Computed values

Compound & Space group & System & Functional & Remark & Result \\
\hline
monoclinic Ba6Te3SeS2 & C2/m & S vacancy & r²SCAN+rVV10 with HSE06 band edges & further charges may be stable & number of unpaired electrons (q = +2) 0.00; number of unpaired electrons (q = +1) 1; number of unpaired electrons (q = 0) 0.00 \\
monoclinic SnHf3O8 & P2 & (001)-oriented surface, terminated by 2 O, with 2 Hf beneath, from the bulk band edges & HSE06 & - & ionisation energy 8.29 eV \\
garnet Al5Y3O12 & - & vacancy-assisted diffusion of substitutional S on O sites, q = +2 & HSE06 & - & 3D migration barrier 2.21 eV; peak energy of the highest guest-atom jump 1.09 eV \\
cubic Zn6Mo & Fm-3m & (110)-oriented surface, terminated by 4 Zn, with MoZn2 beneath & r2SCAN & - & WF 4.08 eV \\
rhombohedral Cd4MgS5 & R3m & neutral S vacancy, site 3a at 0 0 0.15, S-rich & r²SCAN+rVV10 & - & E_f 2.87 eV \\
tetragonal Hf3GeO8 & I-42m & (112)-oriented surface, O-terminated, with O and 2 O beneath, from the bulk band edges & HSE06 & - & ionisation energy 8.26 eV \\
monoclinic Ba2GeTe2S2 & P2_1/m & (10-1)-oriented surface, Ba-terminated, with Te and 2 S beneath, from the bulk band edges & r²SCAN+rVV10 & - & conduction band minimum below the vacuum level 3.05 eV \\
tetragonal MoMgSr2O6 & - & Sr vacancy, in the growth that favours it most & r²SCAN with HSE06 band edges & further charges may be stable & ΔH_f (E_F = E_VBM + E_g/2) 2.52 eV \\
orthorhombic CdYCsSe3 & Cmcm & N on the Se site, site 4c at 0 0.94 0.25 & r²SCAN+rVV10 with HSE06 band edges & further charges may be stable & (−1/0) CTL above the VBM 0.57 eV; (−1/0) CTL below the CBM 2.56 eV \\
RuIn3 & P42/mnm & (100) surface, ending in half a plane of In over RuIn2, from the bulk band edges & r2SCAN & - & ionisation energy 4.17 eV \\
tetragonal SnBeCu2Se4 & I-4 & (102)-oriented surface, terminated by a half layer of Se, with 2 Se beneath, from the bulk band edges & r2SCAN & - & conduction band minimum below the vacuum level 4.88 eV \\
In1.5Sc0.5O3 & Ia-3 & random solid solution & HSE06 & - & calculated bandgap 3.49 eV \\
tetragonal Ca4GeP4 & P4_2/nmc & antisite P on the Ge sublattice & HSE06 & further charges may be stable & (0/+1) CTL above the VBM 0.78 eV; (0/+1) CTL below the CBM 0.03 eV \\
tetragonal BeAg2SiTe4 & I-4 & (110)-oriented surface, terminated by a half layer of AgBe, with Te beneath, from the bulk band edges & HSE06 & - & ionisation energy 5.69 eV \\
α-Ga & - & (001)-oriented surface, Ga-terminated, with Ga beneath & r2SCAN & - & Δz of surface Ga (positive away from the slab center) -0.29 Å \\
orthorhombic perovskite NiNaF3 & - & (010)-oriented surface, NaF-terminated, with F beneath, from the bulk band edges & HSE06 & - & conduction band minimum below the vacuum level 0.99 eV \\